Simulation summary

* Sc4Pb3Ge in Cm: DFT-LDA density of states within about 0.4 eV of the Fermi energy 0.577 states/eV per atom, alloy formation enthalpy from the Cmcm parent compounds ScPb and ScGe 50.38 meV/atom